Computed values

Within MACE-MPA-0 (machine-learned potential), Fe3Rh2 (P4/mmm) is found to have a C44 of 116.7 GPa, a νH of 0.335, a polycrystalline longitudinal sound velocity of 5.659 km/s, an isotropic aggregate VS of 2.819 km/s and a Debye temperature (elastic) of 397.0 K.

CrFe₆Ge₆ (P6/mmm, hexagonal) was studied in PET-OMat-S (machine-learned potential), where its C44 equals 72.18 GPa, its νH equals 0.249, its polycrystalline longitudinal sound velocity equals 5.420 km/s, its isotropic aggregate VS equals 3.132 km/s and its Debye temperature (elastic) equals 435.9 K.

CuNiSn (P6̄2m, hexagonal) was studied in MACE-MPA-0 (machine-learned potential), where its C44 equals 17.10 GPa, its νH equals 0.429, its polycrystalline longitudinal sound velocity equals 3.938 km/s, its isotropic aggregate VS equals 1.386 km/s and its Debye temperature (elastic) equals 190.0 K.

Within SevenNet-l3i5 (machine-learned potential), Co₂Ge₂Nb (P4/mbm, tetragonal) is found to have a C44 of 32.82 GPa, a νH of 0.361, a polycrystalline longitudinal sound velocity of 5.434 km/s, an isotropic aggregate VS of 2.533 km/s and a Debye temperature (elastic) of 358.3 K.

CoIr₄Ta₃ (P4/mmm, tetragonal) was studied in MACE-MPA-0 (machine-learned potential), where its C44 equals 102.7 GPa, its νH equals 0.349, its polycrystalline longitudinal sound velocity equals 4.635 km/s, its isotropic aggregate VS equals 2.231 km/s and its Debye temperature (elastic) equals 300.0 K.

Ag3TaSSe3 (R3m) was studied in PET-OMat-S (machine-learned potential), where its C44 equals 13.73 GPa, its νH equals 0.289, its polycrystalline longitudinal sound velocity equals 2.574 km/s, its isotropic aggregate VS equals 1.403 km/s and its Debye temperature (elastic) equals 149.6 K.

AgAlCuTi (F4̄3m, cubic) was studied in r²SCAN, where its C44 equals 82.71 GPa and its νH equals 0.364.

Within PET-OMat-S (machine-learned potential), Pb3Cd2Se2Te3 (R3m) is found to have a C44 of 16.70 GPa, a νH of 0.347, a polycrystalline longitudinal sound velocity of 2.920 km/s, an isotropic aggregate VS of 1.412 km/s and a Debye temperature (elastic) of 151.2 K.

Within MACE-MPA-0 (machine-learned potential), Co₃Cu₅ (P4/mmm, tetragonal) is found to have a C44 of 98.17 GPa, a νH of 0.320, a polycrystalline longitudinal sound velocity of 5.099 km/s, an isotropic aggregate VS of 2.621 km/s and a Debye temperature (elastic) of 386.5 K.

CdS₄Te₂Zn₅ (R3, rhombohedral) was studied in PET-OMat-S (machine-learned potential), where its C44 equals 19.27 GPa, its νH equals 0.312, its polycrystalline longitudinal sound velocity equals 4.303 km/s, its isotropic aggregate VS equals 2.251 km/s and its Debye temperature (elastic) equals 259.5 K.

Within MACE-MPA-0 (machine-learned potential), Au4NiCd (P4/mmm) is found to have a C44 of 42.43 GPa, a νH of 0.415, a polycrystalline longitudinal sound velocity of 3.074 km/s, an isotropic aggregate VS of 1.169 km/s and a Debye temperature (elastic) of 152.8 K.

Within GGA-PBEsol, O₂Rb₅RhTe (P4/mmm, tetragonal) (in the Rb₅RhSeO₂ lattice) is found to have a C44 of 8.07 GPa, a largest single-site spin moment (m_max) of 1.282 Bohr magnetons, a νH of 0.313, a polycrystalline longitudinal sound velocity of 3.209 km/s, an isotropic aggregate VS of 1.675 km/s and a Debye temperature (elastic) of 176.6 K.